Bi1 Sb1 Te1 [Pnma] by r2SCAN with spin–orbit coupling (remark: The undoped crystal's own electrons and holes change the coefficient by 10 μV/K or more up to 10²⁰ per cm³ at 300 K, up to 10²⁰ at 600 K and up to 10²¹ at 900 K, and the second set's often at heavier doping and lower temperature too. Those values, of which some even have their sign reversed, hang on the overlap, and on giving electrons and holes the same relaxation time. r2SCAN can close a real gap. HSE06 gives these bands no gap) -> intrinsic σ/τ at room temperature 13 ×10¹⁸ per Ω m s, intrinsic σ/τ at 600 K 18 ×10¹⁸ per Ω m s, intrinsic σ/τ at 900 K 25 ×10¹⁸ per Ω m s
In1 Ni2 Y2 [Cmmm] by DFT (r2SCAN) -> electrical resistivity at 300 K 18.0 μΩ-cm
Cu2 O1 [Fd-3m], holes by HSE06 with spin–orbit coupling -> Seebeck coefficient at 900 K and a carrier concentration of 1e+18 cm⁻³ 747 μV K⁻¹, Seebeck coefficient at 900 K and a carrier concentration of 1e+19 cm⁻³ 549 μV K⁻¹, Seebeck coefficient at 900 K and a carrier concentration of 1e+20 cm⁻³ 355 μV K⁻¹, Seebeck coefficient at 900 K and a carrier concentration of 1e+21 cm⁻³ 187 μV K⁻¹
Si1 Ta3 [P4_2/n] by DFT (r2SCAN) -> phonon cut-off frequency ν_max 431 cm-1, phonon band centre 196 cm-1, Debye temperature θ_D from the average phonon frequency 377 K, maximum phonon gap 156 cm-1, zero-point energy correction 36.5 meV atom⁻¹, c_v at 298 K 0.159 J/g·K
B1 Ba3 O3 Sb1 [P6_3/mmc], holes by r2SCAN with spin–orbit coupling -> Seebeck coefficient at 600 K and a carrier concentration of 1e+18 cm⁻³ 692 μV K⁻¹, Seebeck coefficient at 600 K and a carrier concentration of 1e+19 cm⁻³ 494 μV K⁻¹, Seebeck coefficient at 600 K and a carrier concentration of 1e+20 cm⁻³ 295 μV K⁻¹, Seebeck coefficient at 600 K and a carrier concentration of 1e+21 cm⁻³ 92 μV K⁻¹
Hg1 P2 [R3m] by r2SCAN+rVV10 and r2SCAN (remark: signs depend on the cell's orientation) -> piezoelectric tensor component e15 -0.15 C/m², piezoelectric tensor component e22 0.12 C/m², piezoelectric tensor component e31 -0.04 C/m², piezoelectric tensor component e33 -0.07 C/m²
beta-BiI by r2SCAN+rVV10 -> mean phonon frequency ⟨ω⟩ for Bi atoms 76 cm-1, mean phonon frequency ⟨ω⟩ for I atoms 71 cm-1
cubic Hf3N4 [I-43d] by DFT (r2SCAN) -> electron-phonon contribution to the band gap temperature coefficient at room temperature (fixed lattice) -0.02 meV/K, constant-volume zero-point band-gap renormalisation -109 meV, vibrational correction to the static bandgap at room temperature without lattice expansion -104 meV
As4 Cd1 Ga4 Se1 [R3m] by DFT (r2SCAN) -> mean atomic volume 23.8 Å3/atom
Cs2 Pa1 Se6 Y2 [C2/m] by r2SCAN+rVV10 -> c_v at 298 K 0.232 J/g·K
LaAg2O4 [C2/c], at 300 K by DFT (r2SCAN) -> median free path of the heat carriers 66 nm, median group velocity of heat-carrying phonons 2.4 km s⁻¹, median lifetime of the phonons responsible for heat conduction 23 ps
Bi1 Mg3 Sb1 [P2_1/m] by r2SCAN+rVV10 -> averaged Mg self-IFC 63 N/m, averaged Bi self-IFC 89 N/m, averaged Sb self-IFC 89 N/m